First-principles data

LDA (VWN) run on MoCu2Al (space group P4mm) finished: density of states N(E) averaged over approximately EF ± 0.2 eV = 0.398 states/eV per atom, mean Fermi velocity ⟨vF⟩ = 5.215 10⁵ m/s
PET-OMat-S (machine-learned potential) run on GaBNSb (space group P3m1), +3.6% biaxial strain in the (0001) plane, other dimensions held finished: elastic strain energy = 27.80 meV/atom, mean in-plane normal stress in the tension-positive convention = 7.255 GPa
HSE06 run on TiIrGeSi (space group P4mm) finished: V/N = 14.3 Å³/atom
MACE-MPA-0 (machine-learned potential) run on Ni8SnGe (space group C2/m), on the lattice of Pd8SnGe finished: lowest optical-branch frequency at the BZ center (negative for an imaginary mode) = 35.70 cm^-1
r2SCAN run on NaYO2 (space group P63/mmc), -2% uniaxial strain along [11-20] finished: lowest optical-branch frequency at the BZ center (negative for an imaginary mode) = 34.61 cm^-1, mean high-frequency relative permittivity = 3.333, n_avg (long-wavelength limit, mean over directions) = 1.826
r2SCAN+SOC run on Pd5Ag (space group P4/mmm) finished: density of states N(E) averaged over approximately EF ± 0.2 eV = 1.577 states/eV per atom
HSE03+SOC run on Zr4P2SeS3 (space group Pm) (remark: doubtful: it includes the strain energy of another functional's geometry) finished: mixing enthalpy with respect to R-3m Zr2PS2 and R-3m Zr2PSe2 = 0.540 meV/atom
PBEsol run on Ta2WMo2 (space group I4mm) finished: resistivity ρ at 300 K = 5.1 μΩ cm
PET-OMat-S (machine-learned potential) run on BaCoIrAs2 (space group F222) finished: V/N = 21.0 Å³/atom
PBEsol run on In2AlNSb2 (space group P3m1) finished: density of states N(E) averaged over approximately EF ± 0.2 eV = 0.214 states/eV per atom
SCAN+rVV10 run on TiSiC2 (space group R3m) finished: calculated E_gap = 1.26 eV
HSE06 run on Au2C (space group P63/mmc) finished: calculated E_gap = 0.00 eV
PET-OMat-S (machine-learned potential) run on RbMgBi (space group P4/nmm), -2.25% biaxial strain in the (110) plane (remark: without LO-TO splitting) finished: highest phonon wavenumber at q = 0 (without LO–TO splitting) = 233 cm^-1
PBEsol run on Li2O (space group P42/mnm), +1.5% uniaxial strain along [100] finished: elastic strain energy = 0.072 meV/atom, uniaxial stress (tension positive) = 0.166 GPa
PBEsol run on Sr2RuAlO6 (space group Fm-3m) (remark: not the ground state) finished: ΔEf = -2.42 eV per atom
LDA (VWN) run on ZrS (space group P4/nmm) (remark: doubtful) finished: mean Fermi velocity ⟨vF⟩ = 4.572 10⁵ m/s
PBEsol run on Sr2TaNbO7 (space group Cm), -3% biaxial strain in the (001) plane (remark: without LO-TO splitting) finished: highest phonon wavenumber at q = 0 (without LO–TO splitting) = 880 cm^-1
GW (G0W0@r2SCAN) run on Ba3Ga2O6 (space group I4/mmm), on the lattice of Sr3Ga2O6 finished: calculated E_gap = 2.95 eV
r2SCAN run on MnPtCu2 (space group I4/mmm), +1.5% uniaxial strain along [110] finished: density of states N(E) averaged over approximately EF ± 0.2 eV = 0.338 states/eV per atom, mean Fermi velocity ⟨vF⟩ = 7.155 10⁵ m/s, spin polarization near the Fermi level = -24.45 %, maximum spin magnetic moment on a single atom = 4.085 μ_B, elastic strain energy = 1.613 meV/atom, uniaxial stress (tension positive) = 2.491 GPa
MACE-MPA-0 (machine-learned potential) run on LaAuZnGa2 (space group I-4m2) finished: lowest optical-branch frequency at the BZ center (negative for an imaginary mode) = 12.57 cm^-1
HSE06+BSE run on RbLiZnS2 (space group C2/c) finished: n at 589 nm including e–h interaction = 2.299
HSE06 run on La2OS2 (space group Ibam) finished: calculated E_gap = 1.92 eV
PBEsol run on Ta2Pb (space group I4/mmm), -1.2% biaxial strain in the (110) plane finished: V/N = 19.1 Å³/atom
BLYP run on MgIrGa (space group I4mm) finished: density of states N(E) averaged over approximately EF ± 0.2 eV = 0.465 states/eV per atom, mean Fermi velocity ⟨vF⟩ = 3.509 10⁵ m/s